Q: What does PBEsol give for a neutral S vacancy in In2STe2 (space group Cm) (35-atom cell, from the pure elements)?
A: The defect formation enthalpy ΔH<sub>f</sub> is 1.12 eV.

Q: What does r²SCAN give for a neutral Nb interstitial in TaNbO5 (space group P2/m) (28-atom cell, from the pure elements)?
A: The defect formation enthalpy ΔH<sub>f</sub> is 0.99 eV.

Task: estimate the HSE06 result for neutral interstitial Ar in Hf<sub>6</sub>PdGa<sub>2</sub> (space group #189) (27 atoms per supercell, pure elements as reference) (remark: doubtful: it includes the strain energy of another functional's geometry).
Answer: defect formation enthalpy ΔH<sub>f</sub> 6.97 eV

Q: What does PBEsol give for a neutral Os self-interstitial in YOs<sub>2</sub>Si<sub>2</sub> (space group #139) (25 atoms per supercell, pure elements as reference)?
A: The defect formation enthalpy ΔH<sub>f</sub> is 4.12 eV.

Q: What does PET-OMAD-S (machine-learned potential) give for a neutral N vacancy defect (site 2 of 3) in Hf<sub>3</sub>CN<sub>2</sub> (space group #123) (48 atoms per supercell, pure elements as reference)?
A: The defect formation enthalpy ΔH<sub>f</sub> is 3.58 eV.

Q: What does LDA give for a neutral Mg vacancy defect (site 3 of 3) in CaMg<sub>6</sub>Cu<sub>6</sub> (space group #12) (26 atoms per supercell, pure elements as reference) (remark: doubtful: it includes the strain energy of another functional's geometry)?
A: The defect formation enthalpy ΔH<sub>f</sub> is 1.63 eV.

Q: What does PBEsol give for a neutral As vacancy defect (next to 4 Mg) in CsMg<sub>2</sub>Cd<sub>2</sub>As<sub>3</sub> (space group #99) (32 atoms per supercell, pure elements as reference)?
A: The defect formation enthalpy ΔH<sub>f</sub> is 2.88 eV.

Task: estimate the r²SCAN+D4 result for a neutral Be vacancy defect (site 2 of 2) in BeZnSe<sub>2</sub> (space group #8) (32 atoms per supercell, pure elements as reference) (remark: doubtful: it includes the strain energy of another functional's geometry).
Answer: defect formation enthalpy ΔH<sub>f</sub> 3.90 eV

Task: estimate the rMS-RPBEl result for a neutral Mo vacancy defect (site 3 of 3) in a sheet of NbMo<sub>3</sub>S<sub>8</sub> (36 atoms per supercell, pure elements as reference) (remark: doubtful: it includes the strain energy of another functional's geometry).
Answer: defect formation enthalpy ΔH<sub>f</sub> 6.70 eV

Task: estimate the SCAN result for a neutral Se-on-Te antisite in Cd3ZnSe3Te (space group R3m) (32-atom cell, from the pure elements) (remark: doubtful: it includes the strain energy of another functional's geometry).
Answer: defect formation enthalpy ΔH<sub>f</sub> -0.49 eV

Task: estimate the LDA result for neutral Sb on the Bi site in Sr<sub>3</sub>Pd<sub>6</sub>Bi<sub>2</sub>Sb (space group #164) (36 atoms per supercell, pure elements as reference) (remark: doubtful: it includes the strain energy of another functional's geometry).
Answer: defect formation enthalpy ΔH<sub>f</sub> -0.22 eV

Q: What does PBEsol give for neutral interstitial H in Ba<sub>3</sub>AlSn<sub>2</sub>O<sub>9</sub> (space group #164) (30 atoms per supercell, pure elements as reference)?
A: The defect formation enthalpy ΔH<sub>f</sub> is -1.65 eV.